Ba2MnO3 in C2/c | r2SCAN+U | B_0 75 GPa
orthorhombic AgAuRu2Se5 in Pca21, no. 29 | r2SCAN+rVV10 | mean atomic volume 18.3 A^3/atom
BaNi2Pd3 in P6/mmm | r2SCAN | shear modulus μ 45 GPa | E 120 GPa
cubic Fe3MoO6 in Ia-3, no. 206, transition: Néel | HSE06 fit to orders | paramagnetic Curie temperature θ_p by energy-mapping analysis with HSE06 -914 K